Crystal & Symmetry & System & Functional & Result \\
\hline
BiSBr & - & sheet, +0.75% biaxial strain in its plane & PBEsol & ⟨d$_{NN}$⟩ 2.826 angstrom; vertical height h between the lowest and highest atoms 6.400 angstrom; shortest Bi–X distance (X in the first shell) 2.791 angstrom; distance from Bi to its farthest first-shell neighbor 2.896 angstrom \\
YMoSe3 & P3m1 & - & PBE+D3(BJ) & volume 25.7 Å³ per atom \\
IrRu & P4/mmm & - & PW91 & volume 14.1 Å³ per atom \\
Bi$_2$GeSnTe$_5$ & R3m & - & LDA & calculated band-gap energy 0.22 eV \\